Relaxed structures from a DFT study of Co(acac)3 adsorbed on Si-terminated CoSi2(111) precovered with 4.0 CH3 per nm²

They can include metastable forms and reference structures, such as a clean host or a free molecule. Learned potentials proposed many of the starting structures, and made any amorphous part.

A slab (C21Co49H39O6Si96), relaxed in rev-vdW-DF2 with the first 72 atoms held:
211
Lattice="13.1029 0 0 -6.5515 11.3475 0 0 0 32.5" pbc="T T F"
Si 4.368 0 6
Si 10.919 0 6
Si 1.092 1.891 6
Si 7.643 1.891 6
Si -2.184 3.783 6
Si 4.368 3.783 6
Si 1.092 5.674 6
Si 7.643 5.674 6
Si -2.184 7.565 6
Si 4.368 7.565 6
Si -5.46 9.456 6
Si 1.092 9.456 6
Co 2.184 0 6.772
Co 8.735 0 6.772
Co -1.092 1.891 6.772
Co 5.46 1.891 6.772
Co 2.184 3.783 6.772
Co 8.735 3.783 6.772
Co -1.092 5.674 6.772
Co 5.459 5.674 6.772
Co -4.368 7.565 6.772
Co 2.184 7.565 6.772
Co -1.092 9.456 6.772
Co 5.459 9.456 6.772
Si 0 0 7.544
Si 6.551 0 7.544
Si 3.276 1.891 7.544
Si 9.827 1.891 7.544
Si 0 3.783 7.544
Si 6.551 3.783 7.544
Si -3.276 5.674 7.544
Si 3.276 5.674 7.544
Si 0 7.565 7.544
Si 6.551 7.565 7.544
Si -3.276 9.456 7.544
Si 3.276 9.456 7.544
Si 2.184 0 9.088
Si 8.735 0 9.088
Si -1.092 1.891 9.088
Si 5.46 1.891 9.088
Si 2.184 3.783 9.088
Si 8.735 3.783 9.088
Si -1.092 5.674 9.088
Si 5.459 5.674 9.088
Si -4.368 7.565 9.088
Si 2.184 7.565 9.088
Si -1.092 9.456 9.088
Si 5.459 9.456 9.088
Co 0 0 9.861
Co 6.551 0 9.861
Co 3.276 1.891 9.861
Co 9.827 1.891 9.861
Co 0 3.783 9.861
Co 6.551 3.783 9.861
Co -3.276 5.674 9.861
Co 3.276 5.674 9.861
Co 0 7.565 9.861
Co 6.551 7.565 9.861
Co -3.276 9.456 9.861
Co 3.276 9.456 9.861
Si 4.368 0 10.633
Si 10.919 0 10.633
Si 1.092 1.891 10.633
Si 7.643 1.891 10.633
Si -2.184 3.783 10.633
Si 4.368 3.783 10.633
Si 1.092 5.674 10.633
Si 7.643 5.674 10.633
Si -2.184 7.565 10.633
Si 4.368 7.565 10.633
Si -5.46 9.456 10.633
Si 1.092 9.456 10.633
Si 0.011 0.011 12.185
Si 6.536 0.008 12.168
Si 3.259 1.88 12.169
Si 9.82 1.902 12.172
Si 0.001 3.758 12.183
Si 6.535 3.784 12.162
Si 9.825 5.649 12.184
Si 3.274 5.679 12.178
Si 0.005 7.579 12.175
Si 6.558 7.574 12.164
Si -3.265 9.456 12.165
Si 3.272 9.472 12.164
Co 10.918 0.026 12.937
Co 1.086 5.682 12.908
Co -2.177 7.546 12.919
Co -5.43 9.47 12.949
Co 1.099 1.878 12.999
Co 7.634 1.908 12.974
Co -2.176 3.767 12.979
Co 4.343 3.78 12.956
Co 7.629 5.667 12.96
Co 4.367 7.574 12.956
Co 1.092 9.471 12.97
Co -2.204 11.342 12.992
Si 8.736 0.017 13.632
Si 5.444 1.895 13.611
Si 5.452 5.67 13.637
Si -4.359 7.556 13.628
Si -1.1 9.449 13.646
Si 5.469 9.476 13.594
Si 2.162 3.791 13.683
Si 8.735 3.785 13.675
Si -1.081 5.652 13.684
Si 2.182 7.572 13.656
Si 2.186 0.007 13.784
Si -1.085 1.885 13.762
Si 1.096 5.737 15.195
Si -2.128 7.488 15.212
Si 10.888 0.024 15.264
Si 1.123 1.908 15.336
Si 7.592 1.923 15.338
Si -2.133 3.72 15.317
Si 4.29 3.805 15.294
Si 7.611 5.661 15.308
Si 4.352 7.599 15.308
Si -5.401 9.391 15.251
Si 1.101 9.508 15.329
Si -2.196 11.333 15.334
Co 5.4 1.918 15.839
Co 5.489 9.457 15.828
Co 8.737 0.066 15.886
Co 8.754 3.788 15.946
Co 5.416 5.69 15.887
Co -4.307 7.51 15.893
Co 2.172 7.609 15.935
Co -1.102 9.406 15.903
Co 2.074 3.853 15.975
Co -1.034 5.617 16.001
Co 2.18 0.002 16.145
Co -1.048 1.839 16.146
Si 6.526 11.268 16.41
Si -3.23 5.651 16.593
Si 3.233 5.7 16.585
Si -0.001 7.55 16.611
Si -3.25 9.368 16.62
Si 6.523 0.018 16.668
Si 9.797 1.942 16.734
Si 6.529 3.8 16.679
Si 6.577 7.579 16.686
Si 3.311 9.5 16.696
Si 3.26 2.011 16.762
Si -0.04 3.771 16.884
H -4.371 11.272 17.994
C -1.03 1.858 18.238
C -3.842 10.276 18.191
O -0.46 3.185 18.513
C 10.6 1.79 18.59
C 6.504 3.974 18.584
C 6.587 7.535 18.602
C 3.324 9.389 18.603
C -0.143 11.267 18.578
H 10.299 0.73 18.653
C 3.339 2.248 18.66
H -4.58 9.672 18.735
H 5.975 11.126 18.695
H -2.696 7.626 18.761
H -3.006 10.559 18.843
H 3.854 3.2 18.855
H 7.419 4.487 18.917
H 5.631 4.567 18.897
H 3.91 8.507 18.891
H -0.995 10.631 18.854
H 0.782 0.902 19.024
H 6.255 0.912 19.025
H 7.429 6.926 18.965
H 5.649 7.102 18.981
H 6.683 8.557 19.002
H 2.299 9.268 18.984
H 0.77 10.816 18.994
C -0.307 0.788 19.061
H 2.327 2.337 19.084
H 6.448 2.99 19.069
H 3.787 10.266 19.081
H 3.886 1.438 19.167
H 3.242 6.33 19.419
H 8.173 1.556 19.57
O -1.527 5.504 19.601
C -2.104 7.766 19.68
H -1.655 8.766 19.689
C 10.132 2.411 19.821
C -1.071 6.686 19.785
H 12.491 0.83 20.118
O 1.095 4.785 20.147
C 0.265 7.01 20.084
C 1.28 6.054 20.198
H 0.526 8.062 20.192
Co -0.603 4.02 20.289
C 8.8 1.979 20.36
C 2.717 6.445 20.385
O 10.764 3.238 20.527
H -2.799 7.667 20.531
H 2.821 7.484 20.716
H 8.291 2.821 20.847
O 0.342 2.568 21.041
H 8.971 1.198 21.12
H 3.192 5.764 21.105
H 2.724 1.567 21.763
O -0.862 4.884 21.965
H 1.377 0.489 22.161
C 0.898 2.582 22.192
C 1.856 1.442 22.43
C -0.216 4.611 23.033
C 0.68 3.544 23.186
H 2.201 1.402 23.469
H -0.234 6.577 23.875
H 1.194 3.432 24.139
C -0.488 5.551 24.179
H -1.563 5.539 24.413
H 0.082 5.283 25.076
